First-principles data

Calculations on ScBi2Na3Se6 (C2/m) with DFT (r2SCAN) yield a r2SCAN gap without SOC of 1.96 eV.
With DFT (r2SCAN), we obtain for MnVZr (Amm2) a plasma energy ħω_p of 1.44 eV, an RMS Fermi velocity of 1.17 ×10⁵ m/s, a product of resistivity and mean free path of 30.7 ×10⁻¹⁶ Ω m², a minimum plasma energy ħω_p of 1.22 eV, an ωp,max of 1.55 eV and a resistivity × MFP along the best axis of 27.6 ×10⁻¹⁶ Ω m².
Calculations on MoTaLa2N5 (P2_1) with DFT (r2SCAN) yield a resistivity–mean free path product along the worst axis of 264 ×10⁻¹⁶ Ω m².
With DFT (r2SCAN), we obtain for Sr2Zn3Ga (Fmmm) a Sr 4d projected DOS at the Fermi level (states/eV per Sr atom) of 0.78, a Zn 3d projected DOS at the Fermi level (states/eV per Zn atom) of 0.009, a Ga 4s projected DOS at the Fermi level (states/eV per Ga atom) of 0.028 and a Ga 4p projected DOS at the Fermi level (states/eV per Ga atom) of 0.90.
With r²SCAN+rVV10, we obtain for Ba4As2S (Fd-3m) an average Bader volume of Ba of 35.3 Å^3, an average Bader volume of As of 51.7 Å^3 and an average Bader volume of S of 55.1 Å^3.
With DFT (r2SCAN), we obtain for CaMg4Ga2 (P42/mnm) a 400–700 nm absorption cross section per volume of a sphere in water in the small-particle limit of 13 μm²/μm³ and a 700–1350 nm absorption cross section per volume of a sphere in water in the small-particle limit of 3.6 μm²/μm³.
With DFT (r2SCAN), we obtain for KNa2NpO5 (Immm) a mean atomic volume of 16 A^3/atom.
Calculations on Ga2BaSb2 (Pnma) with r²SCAN+SOC yield a magnitude of the valence-band spin splitting of 0.00 meV, a valence-band spin-splitting coefficient α of 0.00 eV Å, a conduction-band spin splitting Δc of 0.00 meV and a spin-splitting parameter α of the conduction band of 0.00 eV Å.
Calculations on EuGeN2 (I-42d) with DFT (r2SCAN) yield a hole effective mass in the ab plane of 22 m0 and a mh* (∥ c) of 25 m0.
Calculations on Mg8AgAu2 (Immm) with DFT (r2SCAN) yield a R at λ = 450 nm of 74 %, a R at λ = 550 nm of 72 %, a R at λ = 633 nm of 66 % and a R at λ = 650 nm of 65 %.
With DFT (r2SCAN), we obtain for Sn2ZnPd4Ca (R-3m) an electron occupation of the 5p subshell per tin atom of 3.1 and an EF-referenced center of mass of the occupied Sn 5p partial DOS of -3.34 eV.
With DFT (r2SCAN), we obtain for Pd2YLiP2 (P-3m1) a lightness (L*) of 60, a redness (a*) of 10, a b* (CIELAB color) of 1 and a CIELAB chroma of 10.
Calculations on (H3O)Sc(H5O2)F5·2H2O (Pc) with r²SCAN+rVV10 yield an electron mass parallel to the b-axis of 1.4 m0.
With DFT (r2SCAN), we obtain for InTa2C (P6_3/mmc) an electron occupation of the 2p subshell per carbon atom of 3.2 and an EF-referenced center of mass of the occupied C 2p partial DOS of -5.42 eV.
With r²SCAN+U, we obtain for CuFe2P3O12 (R-3c) a calculated bandgap of 0.4 eV.
Calculations on Pd7YSi2 (I4/mmm) with DFT (r2SCAN) yield a calculated bandgap of 0.0 eV.